DFT results

dangling bond on an N atom bonded to two Si, near the Si₃N₄–Si(001) interface, 0.6 Å into the a-Si₃N₄ from interface 2; DFT-HSE06 (remark: one site in one model; shallow levels aren't counted); stable charge across the gap of Si -1 e
Si dangling bond (Si_3≡Si•) with added Cl near the Al₂O₃/Si(001) interface, at a depth of 0.9 Å in Si, measured from interface 1 between its upper (001) face and Al₂O₃; HISS (remark: one site in one model; shallow levels aren't counted; a lower structure may be missing; the passivant also bonds to other atoms); stable charge across the gap of Si 0.00 e
interstitial O near the interface of SiO2 on Si(001) under 1.5% biaxial compression, 8.1 Å into the Si from interface 1, bonded to 2 Si at charge 0; DFT-HSE06 (remark: one site in one model; shallow levels aren't counted); stable charge across the gap of Si 0.00 e
Si dangling bond (Si_3≡Si•) with added H near the Si₂N₂O/Si(001) interface, located in Si, interface 2 at a distance of 1.0 Å; DFT-r2SCAN (remark: one site in one model; shallow levels aren't counted; a lower structure may be missing); stable charge across the gap of Si 0.00 e
a Si dangling bond (backed by two N and one O) with B in place of the Si near the interface of Si4O5N2 on Si(001), 1.9 Å into the amorphous Si4O5N2 from interface 1; DFT-HSE06 (remark: one site in one model; shallow levels aren't counted); stable charge across the gap of Si 0.00 e
O vacancy near an interface of the HfO₂/SiO₂/Si(001) stack, 2.2 Å inside the a-SiO₂ layer, measured from interface 4 at the lower Si (001) face, site with 2 Si neighbours; TASK (remark: one site in one model; shallow levels aren't counted); stable charge across the gap of Si 0.00 e
silicon vacancy (V_Si) in the vicinity of the Si(001)-HfO₂ interface, 0.3 Å into the Si from interface 1, the upper (001) face of Si against HfO2, at a site bonded to 2 O + 2 Si; DFT-HSE06 (remark: one site in one model; shallow levels aren't counted; includes a wider rearrangement of the stack); stable charge across the gap of Si 0.00 e